Simulation summary

Q: What does r2SCAN+rVV10 give for PbAs₂S₄ (R3̄m, rhombohedral)?
A: The ΔH_f is -0.24 eV/atom.

Q: What does DFT (LDA) give for Ba₂AgMg₄Al₃ (P4̄m2, tetragonal)?
A: The ΔH_f is -0.10 eV/atom.

Q: What does r2SCAN+D3(BJ) give for TiBrI₂ (Ama2, orthorhombic)?
A: The ΔH_f is -1.33 eV/atom.

Task: estimate the r2SCAN+rVV10 result for AgCuIn (P-6m2) (remark: doubtful: it includes the strain energy of another functional's geometry).
Answer: ΔH_f 0.07 eV/atom

Q: What does SCAN+rVV10 give for Ti6RuCu (I4/mmm) (remark: doubtful: it includes the strain energy of another functional's geometry)?
A: The ΔH_f is -0.26 eV/atom.

Q: What does MACE-MPA-0 (machine-learned potential) give for Ge3SSeTe (Cm)?
A: The ΔH_f is -0.17 eV/atom.

Q: What does optPBE-vdW give for Pt2VTeSe5 (Cm) (remark: doubtful: it relaxed to a cell whose proportions differ from the given one's by over 8%)?
A: The ΔH_f is -0.40 eV/atom.

Task: estimate the BEEF-vdW result for La6Zn4CdSi (Cmmm) (remark: doubtful: it includes the strain energy of another functional's geometry).
Answer: ΔH_f -0.39 eV/atom